compound; symmetry; case; method; remark; result
Be3Se2S; C2/m; -; PET-OMat-S+D3(BJ) (machine-learned potential); -; bulk elastic modulus 38 GPa
trigonal Mg3IrZn8; P3m1; neutral zinc-on-magnesium antisite defect (ZnMg) (next to 3 Ir, 1 Mg and 12 Zn), 36-atom simulation cell; r2SCAN; -; "average outward breathing displacement of the defect's nearest neighbours -0.014 Å; max. displacement of host atoms 0.039 Å"
Ti3Sb; Pm-3m; (111) surface, 11.8 Å film; PET-OMat-S (machine-learned potential); -; surface formation energy 1.22 J m-2
Zr2NiSi2; C2/m; In substituting for Si (4-fold site), 1 in 12; PBEsol; -; substitutional energy 2.09 eV
V2FePt3; Cmmm; -; r2SCAN+rVV10; not the ground state; "density of states N(E) averaged over approximately EF ± 0.2 eV 0.850 states/eV per atom; spin polarization near EF 23.96 %; largest local spin magnetic moment μ_spin 3.116 μB"
tetragonal NdBi2O4I; P4/mmm; -; PBEsol+SOC; -; "density of states N(E) averaged over approximately EF ± 0.4 eV 0.618 states/eV per atom; largest local spin magnetic moment μ_spin 2.756 μB; largest magnitude of the atomic orbital moment μL 1.835 μB"
C15 TiCr2; -; yttrium dopant on a chromium site (YCr), substituted fraction x = 1/16; BEEF-vdW; -; density of states N(E) averaged over approximately EF ± 0.4 eV 0.892 states/eV per atom
monoclinic Pd6Au5Ag; P2/m; (001) surface plane, 20.6 Å thick film; PBEsol; -; surface formation energy 1.32 J m-2
wolframite-type GaTaO4; P2/c; Hg substituting for Ga, 1 in 4; r2SCAN; -; "net μ_spin per cell 1 μB; largest local spin magnetic moment μ_spin 0.233 μB"
orthorhombic La3As2S; Immm; (010) surface plane, 9.0 Å thick film; GAM; -; WF 2.86 eV
monoclinic Ba2P7Br; P2_1/m; neutral phosphorus-site vacancy (VP) (site 3 of 5), 40-atom simulation cell; HSE06; -; "computed max. energy gap near EF 1.226 eV; computed gap between the highest occupied and lowest unoccupied levels 0.723 eV; net μ_spin per cell 1 μB; largest local spin magnetic moment μ_spin 0.101 μB"
trigonal GeBrAt; P3m1; tellurium dopant on an astatine site (TeAt), substituted fraction x = 1/9; r2SCAN+rVV10; -; substitutional energy 1.18 eV